Calculated properties

PBE0-D3(BJ) on r2SCAN+rVV10 geometries predicts that one N2 molecule in Ta2O5 (amorphous) (at one cell's lowest site, centred 3.24 Å from the nearest atom of the undisturbed glass, closest contact N to O 2.96 Å) (remark: not checked against measurements; a learned potential made the glass) has a solution energy (from the free gas, negative if bound) of -0.35 eV. hybrid DFT (HSE06) predicts that Ge on Ga's site next to a vacancy of Ga in wurtzite GaN (P63mc) (charge +1, spin 3/2, about C1 symmetry, nucleus: N with 3 Ga at 1.93 to 1.94 Å, with the most spin) (remark: the ground state is unsure) has a principal ¹⁴N hyperfine value (smallest in size) of -1.36 MHz, a principal ¹⁴N hyperfine value (middle in size) of -1.40 MHz, a principal ¹⁴N hyperfine value (largest in size) of 37.6 MHz and a core-polarization part of the isotropic ¹⁴N hyperfine coupling of -13.3 MHz. HSE06-D3(BJ)//r2SCAN+rVV10 predicts that the reaction O-H* + Ru(cymene)(chd) → O-Ru(cymene)(chd·H)* (Ru(cymene)(chd) = (1,3-cyclohexadiene)(p-cymene)ruthenium) on β-Si3N4(0001) with 6.0 OH and 6.0 NH per nm² (1.50 nm² cell) (remark: not checked against measurements; the slab has a lower form) has a reaction energy (from the separated reactants to the adsorbed products) of -0.31 eV. DFT (r2SCAN) gives a Ga atom (bonded to 4 O at 1.84 to 1.93 Å) in In-Ga-Zn oxide (amorphous, 2:1:1 metal atomic ratio) (defect-free, quenched sample 6) (remark: such values missed their lab check; a learned potential made the glass) a quadrupole coupling C_Q of ⁷¹Ga of 21.3 MHz and a field-gradient asymmetry η of 0.82. DFT (LDA) predicts that a rutile (100) TiO2/GeO2 SL (5 and 1 cation planes in turn, stress-free, space group P2/m, the ideal rutile cell's axes) (remark: the same calculation in r2SCAN+rVV10 missed its lab check; undoped rutile TiO2 comes out much too soft) has a soft-mode frequency along a of 210 cm-1, a soft-mode frequency along b of 171 cm-1, a soft-mode frequency along c of 86 cm-1, a soft-mode share of the ionic permittivity along a of 0.75, a soft-mode share of the ionic permittivity along b of 0.30 and a soft-mode share of the ionic permittivity along c of 0.14. harmonic transition-state theory on RPBE//rev-vdW-DF2 gives CCN* → CN* + C* on Co/Si-terminated CoSi(100) a log10 of the forward rate constant in s⁻¹ (200 °C) of -3.1, a log10 of the forward rate constant in s⁻¹ (300 °C) of -0.1 and a log10 of the forward rate constant in s⁻¹ (400 °C) of 2.0. transition-state theory on r2SCAN+rVV10 gives methoxo(methyl)bis(methylcyclopentadienyl)hafnium adsorbed on a full inhibitor layer of ethanol (bound by EtOH → C2H5O* + ½ H2; 6.7 per nm²), less one molecule per cell, on W(110) (clean surface) (1.48 nm² cell, gas at 10 Pa) (remark: not checked against measurements; the reference layer relaxed to a lower form; with estimated vibrations) a log10 of the equilibrium fractional coverage by the intact molecule, ignoring reactions (250 °C) of -8.8. optB88-vdW//rev-vdW-DF2 predicts that the elementary step Al(CH3)2* + TiF4* → Al(CH3)2F* + TiF3* on Al-terminated Al3Ti(110) (remark: this method puts whole depositions too far uphill) has a reaction energy (each species adsorbed separately) of 0.46 eV. a collision-limit estimate on r2SCAN-D4//PBE0-D3(BJ) gives the gas-phase reaction Cu(Me-amd) → Cu + Me-amd (Me-amd: N,N'-dimethylacetamidinato) (remark: not checked against measurements) a log10 of an upper bound on the high-pressure rate constant in s⁻¹ (200 °C) of -11.0, a log10 of an upper bound on the high-pressure rate constant in s⁻¹ (300 °C) of -6.2 and a log10 of an upper bound on the high-pressure rate constant in s⁻¹ (400 °C) of -2.8. HSE06 on r2SCAN geometries gives a Zn atom (bonded to 5 O; 3.31 Å from the defect) at an O vacancy (charge 0; the missing O was bonded to 1 In, 1 Ga and 1 Zn; nearest metals Ga at 1.7 Å, In at 1.8 Å, Zn at 2.5 Å, Zn at 3.3 Å and Zn at 3.5 Å) in amorphous In-Ga-Zn oxide (In:Ga:Zn = 1:3:6) (remark: such values missed their lab check; a learned potential made the glass; the sign means little, as η is near 1) a quadrupole coupling C_Q of ⁶⁷Zn of 22.3 MHz. DFT (r2SCAN) gives an H atom (neighbours Ga at 1.57 Å (which has 3 O); nearest O at 2.73 and 2.86 Å) at an O vacancy holding one H (charge +1; as H on metal; the missing O was bonded to 2 In and 1 Ga; nearest metals Ga at 1.7 Å, In at 2.1 Å, Zn at 3.3 Å, In at 3.4 Å and In at 3.6 Å) in amorphous InGaZnO4 with a low mass density of 4.75 g cm⁻³ (remark: such values missed their lab check, which had only other elements; a learned potential made the glass; includes a lasting rearrangement of the glass) a quadrupole coupling C_Q of ²H of 0.070 MHz and a field-gradient asymmetry η of 0.06. r2SCAN+rVV10 gives O_1 on Al(111) (remark: this method missed its lab check on barriers) a hopping diffusion barrier in the easiest direction of 0.890 eV. PBEsol on HSE06 geometries gives the mean line of the regular Ga atoms inside the In0.5Ga0.5As in a stack of (110) In0.5Ga0.5As capped with Al2O3 (remark: one small model of the interface; the alloy is an ordered stand-in) a standard deviation over atoms of the initial-state Ga 2p shift of 0.04 eV. BEEF-vdW on rescaled rev-vdW-DF2 geometries predicts that Ge in place of one Ta atom 4.6 Å below the Ta(110) surface (remark: the same calculation in rev-vdW-DF2 missed its lab check on pure metals) has a substitution energy (Ge taken from solid Ge, Ta returned to solid Ta) of -0.25 eV. r2SCAN+rVV10 gives the Cr_Al defect in Al1 As4 In3 (P-43m) (an ordered alloy) a unpaired electrons (charge +1) of 2, a unpaired electrons (charge 0) of 3, a unpaired electrons (charge -1) of 4, a local moment on the Cr atom (charge +1, in its PAW sphere) of 2.57 μB, a local moment on the Cr atom (charge 0, in its PAW sphere) of 2.92 μB and a local moment on the Cr atom (charge -1, in its PAW sphere) of 3.27 μB. DFT (r2SCAN) gives O bound to the C vacancy in Al1 C1 Ti2 (P63/mmc) (O next to 6 Ti) a shortest O-Ti distance of 2.11 Å and a distance of O from the nearest ideal C site (a vacated one) of 0.00 Å. DFT (r2SCAN) gives F interstitial in 5:1:6 (In:Ga:Zn) amorphous In-Ga-Zn oxide (at a site where it rests at charge -1 as a fluoride ion, with F bonded to Zn at 2.07 Å, Zn at 2.11 Å, In at 2.20 Å, Fermi level at the conduction band minimum, against ½F2) (remark: a learned potential made the glass; not checked against measurements; one site in one model) a formation energy (charge -1) of -3.14 eV. LC-ωPBE-D3(BJ)/SMD//B3LYP-D4 gives the GeH(SiH3)2-H + HO2⁻ reaction (Ge-H oxidation in water, cluster model of SiGe) (3 further explicit waters, etchant at 1 mol/L) (remark: this method missed its lab check) a Gibbs energy of the reactant complex relative to the separated reactants (25 °C) of 17.7 kJ/mol and a Gibbs energy of the product complex relative to the separated reactants (25 °C) of -331.8 kJ/mol. PBE0-D3(BJ) gives gaseous NiF2 a Ni-F distance (centre to ligand) of 1.698 Å, an intrinsic atomic orbital charge on the central Ni of 1.33 e and a Bader charge on the central Ni of 1.31 e. RPBE predicts that LuGe2 (Cmcm) (remark: not checked against measurements) has a squared Drude plasma energy (along a) of 31.9 eV², a squared Drude plasma energy (along b) of 17.7 eV² and a squared Drude plasma energy (along c) of 45.2 eV². rev-vdW-DF2//r2SCAN+rVV10 predicts that the reaction O-H* + MoO2Cl2 → O-MoO2Cl* + HCl at a full inhibitor layer of butyltrihydroxysilane (bound by Si(nBu)(OH)3 + OH* → SiC4H11O3* + H2O; 3.6 per nm²), less one molecule per cell, on amorphous Al2O3 with 7.2 OH/nm² (1.11 nm² cell) (remark: not checked against measurements; one patch of a glass that a learned potential made; the separated products may be too high; the slab has a lower form) has a reaction energy (from the separated reactants to the separated products) of -0.29 eV. DD-RSH-CAM gives the W_In defect in Al7 In1 N8 (Cm) (an ordered alloy) a highest stable charge of 3 e and a lowest stable charge of -1 e. PBEsol + Landauer transport gives the fcc Al(111)/TaN(111)/fcc Al(111) junction with 7 atomic layers of N-terminated rock-salt TaN (listed from the bottom up, matched at 16:13:16 surface cells, strained by up to 0.5%, each crystal's close-packed rows turned from the last one's by 14° then 14°, the two leads aligned) (remark: the same calculation in r2SCAN missed its lab check on sharp joins of pure metals; an idealized interface) a specific resistance of 7.09 fΩ m², a mean electron reflection probability of 91.3 % and a Landauer conductance per area of 0.1288 ×10¹⁵ S/m². ωB97M-V//ωB97X-D3(BJ) gives gaseous MnH(CO) (name: carbonylhydridomanganese) (remark: not checked against measurements) a vertical ionization energy of 7.35 eV and an adiabatic ionization energy of 6.73 eV.